DFT results

r²SCAN gives an Ag substitutional on Rh (next to 10 Ir and 2 Rh) in orthorhombic Ir5Rh3 (space group Cmmm, No. 65) (1-in-12 replacement) a substitution energy of 1.68 eV. r2SCAN-L gives a Pt substitutional on Ir (site 1 of 3) in orthorhombic La2Ir4RhGe3 (space group C222, No. 21) (1-in-12 replacement) (remark: doubtful: it includes the strain energy of another functional's geometry) a substitution energy of -0.06 eV. HSE06 predicts that Au substituting for Pt in BaSrPt (space group F-43m) (1 in 8) (remark: doubtful: it includes the strain energy of another functional's geometry) has a substitution energy of 0.49 eV. r²SCAN gives As substituting for Te (site 1 of 3) in Cd2Hg2STe3 (space group Pmm2) (1 in 12) a substitution energy of 1.21 eV. HSE06 gives a F substitutional on O (site 6 of 7) in monoclinic PbZr3O7 (space group P2_1/m, No. 11) (1-in-28 replacement) (remark: doubtful: it includes the strain energy of another functional's geometry) a substitution energy of 1.76 eV. r2SCAN+D3(BJ) gives Sn substituting for P in LiHAlPO5 (space group P-1) (1 in 4) a substitution energy of 7.18 eV. mBEEF gives a Rh substitutional on Sn in NiAs-type SnCu (1-in-16 replacement) (remark: doubtful: it includes the strain energy of another functional's geometry) a substitution energy of 1.40 eV. r²SCAN predicts that a Li substitutional on Ag in tetragonal AgAl4 (space group I4/mmm, No. 139) (1-in-5 replacement) has a substitution energy of -0.56 eV. rMS-RPBEl predicts that a Ga substitutional on Cr in AlB2-type CrB2 (1-in-8 replacement) (remark: doubtful: it includes the strain energy of another functional's geometry) has a substitution energy of 3.05 eV. HSE06 gives a Li substitutional on Zn in rhombohedral Ca2Rh3Zn (space group R-3m, No. 166) (1-in-4 replacement) a substitution energy of 0.94 eV. HSE06 gives Pt substituting for Mo in A15 Mo3Ge (space group Pm-3n) (1 in 24) a substitution energy of 1.29 eV. MACE-MPA-0 (machine-learned potential) gives Cd substituting for Ga in ZrNbGa (space group I4/mmm) (1 in 10) a substitution energy of 1.89 eV. PET-MAD-S 1.6 (machine-learned potential) gives Zn substituting for Ga (site 1 of 4) in Mg2Ga9Al (space group P4/mmm) (1 in 18) a substitution energy of -0.13 eV. LDA gives a S substitutional on P in orthorhombic In3NP2 (space group Imm2, No. 44) (1-in-10 replacement) (remark: doubtful: it includes the strain energy of another functional's geometry) a substitution energy of -0.68 eV. vdW-DF-C09 gives a Fe substitutional on Ti in α-TiAu (1-in-16 replacement) (remark: doubtful: it includes the strain energy of another functional's geometry) a substitution energy of 1.70 eV. LDA predicts that a Cl substitutional on S (site 3 of 3) in monoclinic RbTlS5 (space group Cm, No. 8) (1-in-20 replacement) (remark: doubtful: it includes the strain energy of another functional's geometry) has a substitution energy of 0.28 eV. HSE06 predicts that a Ca substitutional on Y (12-fold site) in tetragonal Y2Pt5Si2 (space group P4/mmm, No. 123) (1-in-8 replacement) (remark: doubtful: it includes the strain energy of another functional's geometry) has a substitution energy of 1.43 eV. HSE06 predicts that a Co substitutional on Pd in cubic Ti6PdIn (space group Pm-3, No. 200) (1-in-4 replacement) has a substitution energy of 2.00 eV. r2SCAN+D4 gives a Se substitutional on Cl in monoclinic BaH2O7Cl2 (space group C2/c, No. 15) (1-in-4 replacement) a substitution energy of -1.64 eV. rVV10 predicts that a P substitutional on Sb (site 2 of 3) in hexagonal Sb2Te (1-in-24 replacement) has a substitution energy of 0.79 eV. r²SCAN predicts that a Mg substitutional on Ni in orthorhombic NiSi (space group Pmmn, No. 59) (1-in-16 replacement) has a substitution energy of 2.71 eV. HSE06+D3(BJ) gives a Te substitutional on Se in β-InSe (space group P6_3/mmc, No. 194) (1-in-16 replacement) (remark: doubtful: it includes the strain energy of another functional's geometry) a substitution energy of 0.57 eV. r2SCAN+rVV10 predicts that a Cd substitutional on Ti in tetragonal PbTiO3 (1-in-8 replacement) has a substitution energy of 9.47 eV. OFR2 predicts that a Hf substitutional on vanadium in tetragonal V4Cr3Ir (space group P4/mmm, No. 123) (1-in-16 replacement) (remark: doubtful: it includes the strain energy of another functional's geometry) has a substitution energy of 0.86 eV. MACE-MPA-0 (machine-learned potential) predicts that a N substitutional on C (next to 4 Si) in trigonal Ta2TiSi2C5 (space group P3m1, No. 156) (1-in-15 replacement) has a substitution energy of -1.34 eV. rev-vdW-DF2 gives a Mo substitutional on Pt in trigonal Pt2Al3 (space group P-3m1, No. 164) (1-in-18 replacement) (remark: doubtful: it includes the strain energy of another functional's geometry) a substitution energy of 3.63 eV. r2SCAN+SOC gives a Cd substitutional on Pd (site 1 of 2) in D022 NbPd3 (1-in-27 replacement) a substitution energy of 0.76 eV. WC predicts that a Pt substitutional on Fe in orthorhombic FeAl6 (space group Cmcm, No. 63) (1-in-4 replacement) (remark: doubtful: it includes the strain energy of another functional's geometry) has a substitution energy of -0.51 eV. r²SCAN gives Mn substituting for Ni in CoNi2Sn4 (space group R-3m) (1 in 8) (remark: doubtful) a substitution energy of 0.28 eV. WC gives a Fe substitutional on Sn in orthorhombic SrSnO3 (space group Imma, No. 74) (1-in-6 replacement) (remark: doubtful: it includes the strain energy of another functional's geometry) a substitution energy of 1.50 eV. PBEsol gives an Al substitutional on Fe (site 1 of 3) in tetragonal Ti4Fe3Pd (space group P4/mmm, No. 123) (1-in-12 replacement) a substitution energy of 0.43 eV. r²SCAN gives Ga substituting for Al (site 1 of 5) in InAl5P4Sb2 (space group P3m1) (1 in 15) a substitution energy of 0.49 eV.